Computed values

r²SCAN+rVV10 run on freestanding HfO2 membrane with (001) faces and 6 cation layers, derived from the polar oIII polymorph (Pca2_1), polar axis c, with 1 × (O²⁻ added on the positive face and O²⁻ taken off on the negative face) per 26 Å² cell, faces named by its polarization as cut (remark: not checked against measurements; the film left that phase as it relaxed, and what it became depends on the search) finished: effective coordination number in cation layer 1, counted from the positively polarized surface = 4.9, effective coordination number in cation layer 2, counted from the positively polarized surface = 6.4, effective coordination number in cation layer 3, counted from the positively polarized surface = 6.6, effective coordination number in cation layer 4, counted from the positively polarized surface = 6.6, effective coordination number in cation layer 5, counted from the positively polarized surface = 6.4, effective coordination number in cation layer 6, counted from the positively polarized surface = 4.9
r²SCAN+rVV10 run on a free-standing (001) film of 6 cation layers cut from tetragonal (P42/nmc) ZrO2, indexed on a 3.6 × 3.6 × 5.2 Å cell, 1×2 cell, bare (remark: not checked against measurements) finished: mean effective coordination number CN_eff for cation plane 1 from the top surface and its counterpart from the bottom surface = 4.6, mean effective coordination number CN_eff for cation plane 2 from the top surface and its counterpart from the bottom surface = 5.8, mean effective coordination number CN_eff for cation plane 3 from the top surface and its counterpart from the bottom surface = 6.2
r²SCAN+rVV10 run on isolated slab with 6 metal-atom layers built from bulk P21/c Hf0.5Zr0.5O2 in the (010) orientation, Hf and Zr in alternate planes, with 2 H2O taken up on each face per 27 Å² cell (remark: not checked against measurements) finished: mean effective coordination number CN_eff for cation plane 1 from the top surface and its counterpart from the bottom surface = 6.9, mean effective coordination number CN_eff for cation plane 2 from the top surface and its counterpart from the bottom surface = 6.7, mean effective coordination number CN_eff for cation plane 3 from the top surface and its counterpart from the bottom surface = 6.8